Calculated properties

Y$_{3}$Te$_{5}$ (Pmmm) was studied in r²SCAN+rVV10, where its V/N equals 30.7 Å³ per atom. Ta9IrSb2 (P-3) was studied in r²SCAN+rVV10, where its E$_{f}$ equals -0.23 eV atom⁻¹. the CsNa$_{8}$Br(0001) surface (R3m) was studied in r²SCAN+rVV10 (remark: perhaps lowered by a distortion), where its surface energy σ equals 0.21 J m-2. Within DFT (r2SCAN), BeGeS2Cl2 (I-42d) is found to have a theoretical bandgap energy of 2.98 eV.